When orthorhombic TiSO5 (space group No. 62) is calculated with PBEsol0, the calculated band gap is 4.4 eV.
When an ultrathin sheet of GaP is calculated with PBE, the lowest optical phonon at the zone centre (negative if imaginary) is -92.21 cm⁻¹.
We ran AM05 on willemite-II Si3N4 (space group No. 220) and found that its energy relative to the P63/m structure is 77.72 meV/atom.
We ran rev-vdW-DF2 on Pb5Ge3O8 (space group Cm) and found that its density is 8.082 g/cm³, its mean distance to the nearest neighbour is 2.109 Å, its lattice constant a is 4.991 Å, its lattice constant b is 4.877 Å, its lattice constant c is 23.33 Å and its β of the conventional cell is 90.97 °.
We ran r2SCAN+D4 on hexagonal In2SeS (space group No. 187) (at 1.5 gigapascals) and found that its calculated smallest direct gap is 0.874 eV.
When stannite-type Cu2ZnSnSe4 ((110)-plane biaxial strain: -2.4%) is calculated with PBEsol, the energy relative to the unstrained cell is 9.376 meV/atom and the mean in-plane stress, positive in tension is -2.718 GPa.
When CsCl-type ScRu ((001)-plane biaxial strain: -0.75%) is calculated with PBE, the density of states within about 0.2 eV of the Fermi level is 0.951 states/eV per atom, the mean Fermi velocity is 5.016 10⁵ m/s, the energy relative to the unstrained cell is 1.663 meV/atom and the mean in-plane stress, positive in tension is -2.009 GPa.
When BaCd2P2 (space group P-3m1) (+1% biaxial strain in the (11-20) plane) is calculated with PBE (remark: doubtful), the static permittivity is 25.